Relaxed structures from a DFT study of interstitial O at the As core of the 30° Shockley partial in BAs (F-43m)

They can include metastable forms and reference structures, such as a clean host or a free molecule. Learned potentials proposed many of the starting structures, and made any amorphous part.

The defect in the dipole's cell (As288B288O), relaxed in r2SCAN:
577
Lattice="18.0959 -16.6167 0.8433 17.1672 16.6167 -0.6945 0 0 13.5337" pbc="T T T"
As 10.545 7.952 -0.275
B 12.523 8.633 -0.168
B 24.259 8.649 -0.205
As 12.543 10.717 -0.15
As 14.516 5.169 -0.091
As 20.403 5.18 -0.083
B 16.478 5.859 -0.075
B 22.34 5.879 -0.131
As 16.461 7.933 -0.098
As 22.32 7.942 -0.142
B 18.419 8.623 -0.095
As 18.427 10.696 -0.077
B 14.52 11.395 -0.087
B 20.382 11.385 -0.096
As 18.524 2.413 0.001
B 14.543 3.098 0.015
B 20.455 3.111 -0.035
As 14.568 13.47 -0.022
As 20.416 13.459 -0.049
B 16.541 14.165 0.001
As 16.683 -0.356 0.119
B 18.607 0.341 0.085
As 12.56 2.389 0.055
As 14.833 -3.129 0.227
B 16.766 -2.427 0.191
B 22.657 -2.403 0.22
B 12.737 0.33 0.174
B 10.914 -2.425 0.326
As 10.789 -0.334 0.29
B 9.026 -5.226 0.428
As 9.01 -3.155 0.439
As 26.687 -3.013 0.414
As 7.085 -5.919 0.507
B 26.678 -5.123 0.455
B 5.207 -2.477 0.601
As 5.339 -0.389 0.691
B 28.708 -2.374 0.769
B 3.403 0.344 0.777
O 8.598 2.844 0.797
As 3.478 2.439 0.926
B 5.423 3.123 0.941
As 34.758 -0.357 0.96
B 32.847 0.351 1.012
As 5.55 5.214 1.071
As 28.854 -0.296 1.151
B 7.522 5.96 1.186
B 29.112 3.183 1.294
As 29.137 5.231 1.325
B 25.252 5.912 1.446
B 9.551 8.668 1.37
As 27.181 2.522 1.488
As 11.54 5.134 1.522
As 23.323 5.194 1.546
As 13.509 7.932 1.545
As 25.239 7.959 1.453
B 23.364 3.128 1.588
As 17.478 5.173 1.623
B 13.517 5.847 1.575
B 19.422 5.865 1.608
As 19.398 7.932 1.593
B 15.479 8.622 1.588
B 21.343 8.621 1.562
As 15.492 10.7 1.607
As 21.34 10.682 1.581
B 17.457 11.391 1.624
B 21.538 0.351 1.738
As 15.61 2.405 1.7
As 21.442 2.422 1.657
B 17.543 3.103 1.679
As 17.499 13.466 1.678
B 19.461 14.162 1.666
As 15.78 -14.175 1.843
B 17.732 -13.473 1.822
As 13.783 -0.376 1.843
As 19.607 -0.349 1.778
As 25.399 -0.293 1.754
B 15.704 0.333 1.798
B 11.672 3.056 1.838
As 17.784 -11.402 1.888
B 19.743 -10.706 1.891
As 19.769 -8.633 1.929
B 15.863 -7.948 1.944
As 15.852 -5.882 1.945
B 17.798 -5.186 1.926
As 17.758 -3.116 1.89
B 13.853 -2.447 1.918
B 19.701 -2.42 1.878
B 13.911 -10.702 1.955
As 13.919 -8.642 1.981
B 21.731 -7.939 1.961
As 21.731 -5.863 1.959
B 11.953 -5.228 2.001
B 23.693 -5.161 2.017
As 11.931 -3.168 1.979
As 23.665 -3.085 1.96
B 25.62 -2.355 2.017
As 25.657 -8.599 2.071
B 10.023 -7.985 2.071
As 10.018 -5.938 2.079
B 9.896 0.209 2.135
B 8.298 3.143 2.143
As 27.674 -5.85 2.195
B 6.116 -5.256 2.227
B 8.053 -2.556 2.204
B 27.168 0.571 2.173
As 6.121 -3.205 2.274
B 29.661 -5.194 2.371
As 29.705 -3.114 2.445
B 6.243 0.333 2.428
B 31.708 -2.443 2.521
As 2.401 -0.36 2.462
B 0.472 0.348 2.52
As 8.054 -0.555 2.612
As 9.941 2.176 2.631
As 6.405 2.406 2.597
As 31.9 -0.358 2.689
B 30.025 0.347 2.773
As 30.076 2.45 2.924
As 8.517 5.171 2.857
B 28.164 5.927 3.038
B 26.208 3.288 3.14
As 26.205 5.292 3.136
B 10.521 5.838 3.13
As 10.542 7.941 3.106
As 22.321 7.932 3.241
B 12.521 8.629 3.216
B 24.265 8.616 3.178
As 12.54 10.717 3.235
As 24.328 2.459 3.283
B 20.462 3.107 3.349
As 14.549 5.17 3.291
As 20.407 5.176 3.3
B 16.497 5.867 3.306
B 22.345 5.871 3.251
As 16.47 7.937 3.284
B 18.424 8.626 3.287
As 18.427 10.696 3.306
B 14.519 11.395 3.3
B 20.38 11.384 3.287
As 20.406 13.455 3.337
B 24.365 0.37 3.394
As 18.532 2.411 3.387
B 14.7 3.099 3.405
As 14.565 13.472 3.367
B 16.542 14.164 3.389
As 18.686 -14.177 3.499
B 20.655 -13.478 3.5
As 16.691 -0.358 3.503
As 22.481 -0.333 3.466
B 18.623 0.34 3.469
As 12.816 2.381 3.461
B 14.841 -13.467 3.565
As 14.874 -11.399 3.623
As 20.716 -11.403 3.576
B 16.822 -10.708 3.595
B 22.689 -10.717 3.619
As 16.838 -8.638 3.628
B 18.79 -7.945 3.623
As 18.783 -5.874 3.623
B 14.871 -5.197 3.642
B 20.735 -5.18 3.636
As 14.836 -3.131 3.613
As 20.696 -3.11 3.592
B 16.77 -2.428 3.575
B 22.642 -2.402 3.609
B 12.86 0.288 3.555
As 22.719 -8.632 3.663
B 12.943 -7.956 3.687
As 12.933 -5.899 3.691
As 24.703 -5.843 3.743
B 10.99 -2.575 3.716
As 11.003 -0.548 3.686
As 10.999 -8.642 3.753
B 24.691 -7.934 3.754
B 9.055 -5.318 3.805
B 26.684 -5.135 3.839
As 9.065 -3.302 3.815
As 26.7 -3.03 3.792
As 7.094 -5.951 3.889
B 5.182 -2.47 3.99
B 27.229 0.565 3.997
B 28.734 -2.393 4.131
As 5.237 -0.368 4.099
B 3.349 0.351 4.182
As 3.541 2.435 4.336
As 34.759 -0.358 4.364
As 28.984 -0.321 4.412
B 32.831 0.348 4.419
B 5.554 3.116 4.363
As 5.581 5.189 4.469
B 29.129 3.192 4.641
B 7.571 5.821 4.585
As 27.211 2.513 4.717
As 29.141 5.236 4.695
B 9.558 8.655 4.756
As 11.582 5.143 4.891
As 23.321 5.196 4.94
B 25.25 5.914 4.862
As 13.521 7.937 4.924
As 25.238 7.96 4.864
B 21.346 8.621 4.944
As 25.526 -0.279 5.014
B 23.359 3.13 4.981
As 17.485 5.174 5.011
B 13.543 5.858 4.953
B 19.427 5.867 4.993
As 19.4 7.934 4.976
B 15.486 8.625 4.97
As 15.497 10.7 4.989
As 21.344 10.684 4.96
B 17.46 11.39 5.007
B 21.521 0.352 5.146
As 9.999 2.182 5.066
As 15.651 2.404 5.118
As 21.439 2.423 5.051
B 11.824 3.069 5.119
B 17.57 3.103 5.084
As 17.502 13.462 5.063
B 19.461 14.16 5.052
As 15.777 -14.177 5.234
B 17.734 -13.476 5.212
As 8.124 -0.571 5.173
As 19.6 -0.349 5.181
B 15.723 0.33 5.204
As 17.786 -11.403 5.274
B 13.912 -10.698 5.333
B 19.748 -10.71 5.277
As 19.771 -8.634 5.313
B 15.863 -7.946 5.328
B 21.736 -7.942 5.345
As 15.852 -5.881 5.331
As 21.736 -5.862 5.342
B 17.796 -5.185 5.31
As 17.758 -3.117 5.276
As 23.678 -3.075 5.338
B 13.865 -2.46 5.319
B 19.698 -2.419 5.265
As 13.804 -0.39 5.264
B 10.014 0.165 5.34
As 13.919 -8.64 5.365
B 11.963 -5.249 5.413
B 23.701 -5.158 5.399
As 11.95 -3.203 5.404
B 25.645 -2.343 5.38
As 25.689 -8.675 5.465
B 10.023 -7.987 5.478
As 10.02 -5.942 5.493
B 8.083 -2.58 5.494
As 27.67 -5.857 5.581
B 6.121 -5.255 5.601
As 6.136 -3.203 5.636
B 29.655 -5.193 5.759
As 29.691 -3.106 5.839
B 6.349 0.314 5.769
B 31.689 -2.437 5.911
As 2.396 -0.362 5.86
B 0.485 0.348 5.912
As 6.575 2.382 6.046
As 31.804 -0.345 6.099
B 29.854 0.381 6.191
As 30.024 2.464 6.311
As 8.591 5.119 6.34
B 8.612 3.007 6.367
B 28.174 5.9 6.421
B 26.268 3.115 6.513
As 26.241 5.196 6.513
B 10.562 5.841 6.521
As 10.554 7.942 6.484
B 22.342 5.879 6.637
As 22.321 7.941 6.626
B 12.529 8.629 6.595
B 24.26 8.644 6.563
As 12.544 10.714 6.614
B 24.514 0.382 6.742
As 24.35 2.441 6.66
B 20.465 3.112 6.742
As 14.544 5.171 6.679
As 20.406 5.18 6.687
B 16.495 5.866 6.692
As 16.47 7.938 6.669
B 18.425 8.626 6.672
As 18.43 10.697 6.69
B 14.521 11.394 6.679
B 20.385 11.386 6.67
As 14.567 13.469 6.743
As 20.419 13.458 6.717
As 22.561 -0.333 6.826
As 12.741 2.388 6.826
As 18.541 2.413 6.785
B 14.658 3.099 6.794
B 16.54 14.164 6.765
As 18.701 -14.178 6.878
B 14.814 -13.473 6.948
B 20.676 -13.476 6.883
As 16.699 -0.36 6.899
B 12.794 0.308 6.945
B 18.619 0.341 6.861
As 14.864 -11.401 7.007
As 20.726 -11.403 6.96
B 16.815 -10.709 6.977
B 22.703 -10.722 7.003
As 16.835 -8.637 7.011
As 22.725 -8.637 7.044
B 18.788 -7.943 7.004
As 18.783 -5.871 7.005
B 14.874 -5.203 7.032
B 20.737 -5.176 7.017
As 14.844 -3.137 7.008
As 20.702 -3.104 6.973
B 16.774 -2.43 6.966
B 22.655 -2.4 6.987
As 11.002 -8.667 7.139
B 12.945 -7.97 7.079
B 24.702 -7.957 7.129
As 12.939 -5.914 7.089
As 24.707 -5.853 7.118
B 10.96 -2.513 7.099
As 10.877 -0.47 7.062
B 9.03 -5.243 7.196
B 26.679 -5.131 7.223
As 9.026 -3.18 7.208
As 26.686 -3.018 7.18
As 7.087 -5.925 7.276
B 5.211 -2.479 7.37
B 28.707 -2.377 7.535
As 5.344 -0.39 7.466
B 3.411 0.341 7.542
As 34.756 -0.359 7.722
As 3.555 2.43 7.709
B 5.567 3.111 7.748
B 32.845 0.35 7.774
As 28.853 -0.297 7.917
As 5.591 5.192 7.852
B 7.581 5.843 7.994
B 29.11 3.183 8.06
As 29.135 5.231 8.093
B 9.563 8.659 8.134
B 25.252 5.912 8.215
As 25.24 7.959 8.222
As 9.644 2.34 8.259
As 27.179 2.522 8.255
As 11.562 5.161 8.27
As 23.324 5.195 8.316
B 13.531 5.859 8.339
As 13.516 7.939 8.309
B 21.343 8.62 8.33
As 21.34 10.681 8.348
As 21.445 2.423 8.432
B 11.621 3.079 8.399
B 23.367 3.129 8.36
As 17.48 5.174 8.397
B 19.424 5.866 8.379
As 19.398 7.932 8.361
B 15.483 8.626 8.354
As 15.493 10.702 8.373
B 17.458 11.391 8.39
As 17.498 13.466 8.443
B 19.458 14.161 8.43
As 25.399 -0.293 8.52
B 21.54 0.352 8.509
As 15.622 2.409 8.498
B 17.552 3.105 8.469
As 15.777 -14.176 8.602
B 17.727 -13.472 8.578
As 17.784 -11.401 8.65
B 19.702 -2.419 8.648
As 13.792 -0.372 8.628
As 19.611 -0.348 8.552
B 15.711 0.336 8.577
B 13.909 -10.703 8.724
B 19.744 -10.705 8.651
As 19.769 -8.631 8.691
B 15.862 -7.948 8.714
B 21.732 -7.939 8.72
As 15.853 -5.882 8.719
As 21.732 -5.862 8.721
B 17.797 -5.185 8.696
As 17.76 -3.116 8.663
As 23.665 -3.085 8.72
B 13.856 -2.444 8.696
B 9.82 0.29 8.693
As 13.918 -8.643 8.755
B 10.024 -7.984 8.843
B 11.955 -5.227 8.79
B 23.694 -5.161 8.773
As 11.934 -3.167 8.776
B 25.62 -2.355 8.781
As 25.691 -8.661 8.85
As 10.02 -5.937 8.854
B 27.168 0.571 8.94
As 27.675 -5.856 8.959
B 6.115 -5.258 8.994
As 6.119 -3.209 9.039
B 8.049 -2.561 8.957
B 29.663 -5.197 9.136
As 29.704 -3.116 9.211
As 2.393 -0.361 9.222
B 6.234 0.338 9.21
B 31.708 -2.444 9.287
As 8.04 -0.554 9.321
B 0.467 0.348 9.278
As 31.899 -0.359 9.453
B 30.025 0.346 9.538
As 6.5 2.408 9.471
As 30.075 2.449 9.688
B 8.544 3.048 9.819
As 8.555 5.16 9.753
B 28.164 5.929 9.807
B 26.21 3.289 9.909
As 26.207 5.293 9.904
B 10.543 5.855 9.907
As 10.547 7.953 9.87
B 24.266 8.621 9.946
B 22.345 5.873 10.021
As 22.321 7.934 10.009
B 12.525 8.635 9.982
As 12.542 10.721 10.002
As 24.332 2.46 10.052
B 14.58 3.103 10.148
B 20.46 3.108 10.126
As 14.526 5.175 10.059
As 20.406 5.176 10.07
B 16.484 5.864 10.075
As 16.464 7.935 10.052
B 18.419 8.624 10.055
As 18.424 10.694 10.073
B 14.52 11.397 10.067
B 20.376 11.382 10.054
As 14.565 13.473 10.134
As 20.399 13.453 10.102
As 18.677 -14.176 10.244
B 20.639 -13.473 10.239
As 22.484 -0.333 10.232
B 18.62 0.342 10.243
B 24.367 0.37 10.161
As 12.624 2.402 10.158
As 18.527 2.413 10.168
B 16.541 14.165 10.155
B 14.838 -13.468 10.327
As 20.712 -11.398 10.331
B 16.767 -2.425 10.349
As 16.685 -0.354 10.281
B 12.802 0.333 10.296
As 14.874 -11.402 10.388
B 16.82 -10.708 10.358
B 22.685 -10.705 10.372
As 16.838 -8.638 10.393
As 22.717 -8.622 10.417
B 18.789 -7.943 10.386
As 18.783 -5.873 10.388
B 14.869 -5.191 10.415
B 20.736 -5.179 10.399
As 14.831 -3.123 10.389
As 20.698 -3.109 10.358
B 22.643 -2.401 10.372
As 10.902 -0.369 10.392
As 10.999 -8.64 10.523
B 12.942 -7.952 10.462
B 24.689 -7.919 10.496
As 12.929 -5.891 10.471
As 24.702 -5.833 10.49
B 10.939 -2.463 10.461
B 9.052 -5.3 10.573
B 26.685 -5.133 10.6
As 9.052 -3.276 10.581
As 26.702 -3.029 10.556
As 7.094 -5.945 10.657
B 5.17 -2.471 10.752
B 27.23 0.565 10.763
B 28.735 -2.393 10.897
As 5.209 -0.37 10.858
B 3.326 0.356 10.939
As 34.757 -0.358 11.128
As 3.471 2.447 11.072
B 5.427 3.143 11.093
As 28.986 -0.321 11.178
B 32.83 0.347 11.183
As 5.548 5.225 11.223
B 7.524 5.952 11.338
B 29.132 3.191 11.408
As 27.214 2.513 11.485
As 29.143 5.235 11.462
B 9.553 8.671 11.519
B 25.251 5.917 11.63
As 25.239 7.964 11.631
As 9.58 2.412 11.654
B 23.362 3.131 11.749
As 11.55 5.172 11.653
As 23.322 5.197 11.708
B 13.521 5.861 11.724
As 13.512 7.94 11.694
As 19.395 7.932 11.743
B 15.48 8.625 11.738
B 21.343 8.621 11.711
As 21.34 10.684 11.727
As 25.529 -0.278 11.78
As 21.442 2.423 11.819
B 11.563 3.098 11.795
B 17.516 3.103 11.845
As 17.47 5.173 11.778
B 19.418 5.864 11.76
As 15.494 10.7 11.757
B 17.458 11.389 11.774
As 17.5 13.462 11.83
B 19.457 14.161 11.818
As 8.072 -0.54 11.919
As 19.601 -0.349 11.949
B 21.522 0.35 11.913
As 15.562 2.41 11.87
As 15.772 -14.177 11.993
B 17.724 -13.475 11.966
As 17.782 -11.403 12.034
B 19.741 -10.705 12.034
As 17.758 -3.117 12.043
B 19.7 -2.42 12.032
As 13.748 -0.358 12.017
B 15.681 0.34 11.964
B 9.866 0.361 12.047
B 13.915 -10.7 12.1
As 13.921 -8.642 12.131
As 19.769 -8.63 12.074
B 15.864 -7.947 12.094
B 21.731 -7.934 12.103
As 15.854 -5.881 12.097
As 21.735 -5.857 12.104
B 17.798 -5.186 12.077
As 23.678 -3.071 12.099
B 13.839 -2.43 12.079
B 25.646 -2.342 12.145
As 25.66 -8.598 12.211
B 10.022 -7.977 12.245
B 11.943 -5.202 12.174
B 23.699 -5.149 12.154
As 11.908 -3.125 12.157
As 10.014 -5.926 12.259
As 27.671 -5.847 12.347
B 8.062 -2.553 12.258
B 6.117 -5.251 12.367
As 6.125 -3.198 12.4
B 29.656 -5.188 12.526
B 6.299 0.341 12.513
As 29.693 -3.103 12.607
As 2.389 -0.361 12.626
B 31.691 -2.435 12.679
B 0.478 0.349 12.679
As 6.367 2.437 12.732
As 31.807 -0.344 12.867
B 29.857 0.382 12.958
B 8.289 3.236 13.039
As 8.487 5.292 13.036
As 30.028 2.464 13.079
B 28.175 5.901 13.186
B 26.271 3.115 13.28
As 26.243 5.197 13.279
B 10.518 5.852 13.28
As 24.353 2.44 13.426
B 24.516 0.381 13.509
As 18.673 -14.174 13.637
B 20.624 -13.469 13.633
As 22.563 -0.335 13.593
B 14.819 -13.474 13.716
As 20.704 -11.395 13.72
B 16.818 -10.711 13.744
As 20.704 -3.105 13.739
As 14.866 -11.403 13.773
B 22.672 -10.698 13.76
As 16.837 -8.639 13.777
As 22.712 -8.617 13.806
B 12.943 -7.963 13.836
B 18.79 -7.945 13.771
As 12.933 -5.902 13.839
As 18.785 -5.873 13.771
B 14.87 -5.197 13.791
B 20.739 -5.178 13.784
As 11.002 -8.665 13.902
B 24.68 -7.906 13.886
As 24.696 -5.825 13.88
